{"compound": "BaDyCuSe3", "space_group": "No. 63", "method": "r2SCAN+rVV10", "remark": "4f moments left out", "net magnetization [μ_B/atom]": 0.00}
{"compound": "Ti4C3Bi", "space_group": "No. 11", "method": "r²SCAN", "remark": "the magnetic order is undecided", "net magnetization [μ_B/atom]": 0.00}
{"compound": "Mn2FeNiGe2", "space_group": "No. 11", "method": "r²SCAN", "net magnetization [μ_B/atom]": 1.46}
{"compound": "HfZrGeO6", "space_group": "No. 150", "method": "r²SCAN", "net magnetization [μ_B/atom]": 0.00}
{"compound": "ZnTiTeO6", "space_group": "No. 149", "method": "r²SCAN", "net magnetization [μ_B/atom]": 0.00}
{"compound": "KCuZrTeSe2", "space_group": "No. 62", "method": "r²SCAN", "net magnetization [μ_B/atom]": 0.00}
{"compound": "BaZn(PO4)F", "space_group": "P21/c", "method": "r²SCAN", "net magnetization [μ_B/atom]": 0.00}
{"compound": "Mg2SnSe4", "space_group": "No. 74", "method": "r2SCAN+rVV10", "net magnetization [μ_B/atom]": 0.00}
{"compound": "GePoO4", "space_group": "No. 141", "method": "r²SCAN", "net magnetization [μ_B/atom]": 0.00}
{"compound": "TiSb12O20", "space_group": "No. 197", "method": "r²SCAN", "net magnetization [μ_B/atom]": 0.00}
{"compound": "PrNiIn", "space_group": "P-62m", "method": "r²SCAN", "remark": "4f moments left out", "net magnetization [μ_B/atom]": 0.00}
{"compound": "Pt2HfIn", "space_group": "No. 225", "method": "GGA-PBEsol", "net magnetization [μ_B/atom]": 0.00}